Computed values

Q: What does r2SCAN+rVV10 give for monolayer ZrSe<sub>3</sub>/Cu(100) (remark: the sheet didn't stay whole)?
A: The work per unit area to rigidly separate the interface is 1.608 J m-2, the out-of-plane spacing between the 2D layer and the electrode is 2.272 angstrom, the WF of the contact is 4.653 eV and the VL shift on addition of the two-dimensional layer is 0.226 eV.

Q: What does r2SCAN+rVV10 give for monolayer GaSe/TaSe<sub>2</sub>?
A: The work per unit area to rigidly separate the interface is 0.249 J m-2, the out-of-plane spacing between the 2D layer and the electrode is 3.477 angstrom, the WF of the contact is 5.610 eV and the VL shift on addition of the two-dimensional layer is -0.233 eV.

Task: estimate the r2SCAN+rVV10 result for monolayer WSSe (S side down) on Ti(11-20) (remark: the sheet didn't stay whole).
Answer: work per unit area to rigidly separate the interface 3.497 J m-2, out-of-plane spacing between the 2D layer and the electrode 1.687 angstrom, WF of the contact 3.327 eV and VL shift on addition of the two-dimensional layer 0.770 eV

Task: estimate the r2SCAN+rVV10 result for monolayer MoSSe (S side down)/Ru(11-20).
Answer: work per unit area to rigidly separate the interface 2.239 J m-2, out-of-plane spacing between the 2D layer and the electrode 1.874 angstrom, WF of the contact 4.456 eV and VL shift on addition of the two-dimensional layer -0.035 eV